DFT results

crystal & symmetry & theory & calculated band-gap energy [eV] \\
\hline
Pb$_2$SrTe$_3$ & No. 164 & HSE06 & 1.7 \\